Simulation summary

| Compound | Symmetry | Theory | Average volume per atom [Å^3/atom] |
|---|---|---|---|
| Ca2SrBaSb2O | I4mm | r²SCAN | 29 |
| Ni5CoRh4 | C2/m | GGA-PBEsol | 12 |
| ZnLi4N2 | C2/m | GGA-PBEsol | 10 |
| Sc2Ti2CBi2 | I4/mmm | PET-MAD-S 1.6 (machine-learned potential) | 20 |
| La3RhAl3Sn2 | P-62m | r²SCAN | 25 |
| Cu3Al4 | R-3m | r2SCAN+D3(BJ) | 13 |
| CuFe2Ti3 | P4/mmm | LDA | 13 |
| U2PN2 | I4/mmm | rVV10 | 17 |